With r²SCAN on HSE06 geometries, we obtain for the H(i)–v(Ga) pair in wurtzite gallium nitride (charge +1, spin 3/2, about Cs symmetry, nucleus: Ga with 4 N at 1.93 to 1.94 Å, 1.94 Å from the atom with the most spin, mean of 2 alike, the lower in isotropic coupling's size of 2 such) (remark: a state with opposed spins is lower; the ground state is unsure; the isotropic part lacks core polarization; in a test radical the isotropic part was over 25% off the all-electron value) an isotropic ⁶⁹Ga hyperfine coupling a of -36.7 MHz and an axial ⁶⁹Ga hyperfine coupling b (A∥ = a + 2b) of -0.32 MHz.
Calculations on the H(i)–Li(Zn) pair in IGZO (space group P2/m, No. 10) (Ga and Zn ordered in rows, charge +1, spin 1/2, about C1 symmetry, nucleus: Ga with 5 O at 1.85 to 2.10 Å, 1.98 Å from the atom with the most spin) with r²SCAN on HSE06 geometries (remark: the isotropic part lacks core polarization; in a test radical the isotropic part was over 25% off the all-electron value) yield an isotropic ⁶⁹Ga hyperfine coupling a of -53.9 MHz and an axial ⁶⁹Ga hyperfine coupling b (A∥ = a + 2b) of -1.06 MHz.
With PBEsol on HSE06 geometries, we obtain for the point defect Mn(Ga) in beta-gallium(III) oxide (charge 0, spin 2, on the Ga site with 6 O at a mean 2.00 Å, about C1 symmetry, nucleus: Ga with 6 O at 1.94 to 2.07 Å, 3.06 Å from the atom with the most spin, mean of 2 alike) (remark: the isotropic part lacks core polarization) an isotropic ⁶⁹Ga hyperfine coupling a of 13.9 MHz and an axial ⁶⁹Ga hyperfine coupling b (A∥ = a + 2b) of 0.81 MHz.